{"compound": "Ti₅VRh₆", "space_group": "Immm", "system": "(001) surface, 12.1-Å-thick slab", "method": "r2SCAN", "E_vac − E_F [eV]": 4.29}
{"compound": "Cu₄O₃", "space_group": "I4₁/amd", "system": "indium-for-copper substitution (4-fold site), sublattice concentration 1/16", "method": "PBEsol", "remark": "doubtful: it relaxed to a cell whose proportions differ from the given one's by over 8%", "density of states N(E) averaged over approximately E_F ± 0.4 eV [states/eV per atom]": 0.372, "spin polarization near E_F [%]": -3.82, "total spin magnetic moment of the cell [μ_B]": 2.502, "largest on-site spin moment [μ_B]": 0.344}
{"compound": "MnCr2O8", "space_group": "P-3", "system": "sheet, 2 layers", "method": "rVV10", "cleavage energy E_cl [J/m^2]": 0.33}
{"compound": "Sr₂Cu₃O₅", "space_group": "Cmmm", "method": "PBEsol", "density of states N(E) averaged over approximately E_F ± 0.4 eV [states/eV per atom]": 0.266}
{"compound": "ZnAlGaSe₄", "space_group": "Imma", "method": "vdW-DF", "atomic volume [Å³/atom]": 24.2}
{"compound": "Sc₃Co₂RhPt₆", "space_group": "C2/m", "method": "PBEsol", "atomic volume [Å³/atom]": 14.7}
{"compound": "Ba3InSe4Cl", "space_group": "I4/mcm", "system": "neutral Li interstitial, 36-atom cell", "method": "HISS", "computed maximum gap around the Fermi energy [eV]": 2.225, "computed HOMO-LUMO gap [eV]": 0.936, "total spin magnetic moment of the cell [μ_B]": 1, "largest on-site spin moment [μ_B]": 0.174}
{"compound": "IrRhPt₄Al₈", "space_group": "P2/m", "method": "SG4", "atomic volume [Å³/atom]": 15.0}
{"compound": "elpasolite Rb₂NaHoF₆", "system": "potassium-for-rubidium substitution, sublattice concentration 1/6", "method": "revPBE0", "total spin magnetic moment of the cell [μ_B]": 12, "largest on-site spin moment [μ_B]": 3.941}
{"compound": "Sc₃S₂", "space_group": "R3̄c", "system": "(0001) surface, 8.8-Å-thick slab", "method": "r2SCAN", "density of states N(E) averaged over approximately E_F ± 0.2 eV [states/eV per atom]": 1.089}
{"compound": "Hf₂STe₃", "space_group": "Pm", "system": "antimony-for-tellurium substitution (site 2 of 3), sublattice concentration 1/12", "method": "r2SCAN+D3(BJ)", "lattice parameter a [Å]": 6.707, "lattice parameter b [Å]": 3.850, "unit-cell parameter c [Å]": 6.685, "mean distance between the dopant and its 3 nearest neighbours [Å]": 2.899, "ΔV_atom/V_atom [%]": -1.311}
{"compound": "In₆AlP₅Sb₂", "space_group": "P1", "system": "germanium-for-antimony substitution (site 1 of 2), sublattice concentration 1/4", "method": "PBEsol", "remark": "doubtful", "total spin magnetic moment of the cell [μ_B]": 0.222, "largest on-site spin moment [μ_B]": 0.051}
{"compound": "KFeCl₃", "space_group": "C2/m", "method": "PBEsol", "heat of formation [eV/atom]": -1.25}
{"compound": "BaSrMgAs₂", "space_group": "Cmc2₁", "system": "(010) surface, 17.3-Å-thick slab", "method": "r2SCAN", "EA [eV]": 1.54}
{"compound": "InAl₅As₅Sb", "space_group": "Cm", "system": "neutral arsenic vacancy defect (site 2 of 5), vs. pure elements, 36 atoms/cell", "method": "PBEsol", "remark": "doubtful", "defect formation enthalpy ΔH_f [eV]": 3.09}
{"compound": "Pt₂CuAl₂", "space_group": "P4/mbm", "system": "gold-for-platinum substitution, sublattice concentration 1/12", "method": "SOGGA", "density of states N(E) averaged over approximately E_F ± 0.4 eV [states/eV per atom]": 0.260}
{"compound": "Rb4KH5", "space_group": "R-3m", "system": "(11-20) surface, 6.2 Å film", "method": "PBEsol", "ionization energy [eV]": 3.13}
{"compound": "Sc2Pd2Ga", "space_group": "Immm", "system": "(100) surface, 8.5 Å film", "method": "r2SCAN", "density of states N(E) averaged over approximately E_F ± 0.2 eV [states/eV per atom]": 0.676}
{"compound": "PdN2O6", "system": "neutral O vacancy (site 1 of 3) in a sheet, 36-atom cell", "method": "PBEsol", "remark": "doubtful", "EA [eV]": 5.27}
{"compound": "CaRh₂GeP", "space_group": "I4mm", "system": "(100) surface, 10.1-Å-thick slab", "method": "r2SCAN", "average nearest-neighbor distance [Å]": 2.471, "z_max − z_min of the slab's atomic positions [Å]": 8.557, "minimum interatomic distance [Å]": 2.259}
{"compound": "CsRb₃Cd₂Pb₂", "space_group": "Pm", "method": "EV93", "m_h* (harmonic average over directions) [m0]": 1.266}
{"compound": "HfMnIrRh", "space_group": "F-43m", "system": "neutral Mn-on-Rh antisite, 32-atom cell", "method": "PBEsol+DMFT", "largest persistent d-electron local moment in the paramagnet [μ_B]": 3.974, "largest instantaneous d-shell moment m_inst [μ_B]": 4.072}
{"compound": "In₅GaAs₃Sb₃", "space_group": "P3m1", "method": "PBEsol", "computed HOMO-LUMO gap [eV]": 0.000}
{"compound": "La3ZnIn2", "space_group": "P-3m1", "method": "MACE-MPA-0 (machine-learned potential)", "lowest zone-center optical phonon frequency (negative if imaginary) [cm⁻¹]": 34.78}